{"formula": "HfFeRhIn", "sg": "F-43m", "case": "on the lattice of HfFeRhAl", "xc": "DFT-r2SCAN", "mean distance to the nearest neighbour [Å]": 2.647, "mean distance from the In site to its 8 nearest neighbours [Å]": 2.647}
{"formula": "WTiMo2Te8", "sg": "Imm2", "case": "+2.4% uniaxial strain along [010], other dimensions held", "xc": "r²SCAN+rVV10", "mean distance to the nearest neighbour [Å]": 2.735, "shortest distance from Mo to its first shell of neighbours [Å]": 2.732, "longest distance from Mo to its first shell of neighbours [Å]": 2.738}
{"formula": "In4Al3Sb7", "sg": "R3m, rhombohedral", "case": "(0001) in-plane biaxial strain of +3%, no out-of-plane cell relaxation", "xc": "DFT-HSE06", "mean distance to the nearest neighbour [Å]": 2.783, "shortest distance from In to its first shell of neighbours [Å]": 2.852, "longest distance from In to its first shell of neighbours [Å]": 2.868}
{"formula": "silver aluminum sulfide (AgAlS2)", "sg": "P3m1, trigonal", "case": "strained +1.5% in shear between [1-100] and [0001]", "xc": "DFT-HSE06", "mean distance to the nearest neighbour [Å]": 2.409, "shortest distance from S to its first shell of neighbours [Å]": 2.372, "longest distance from S to its first shell of neighbours [Å]": 2.716}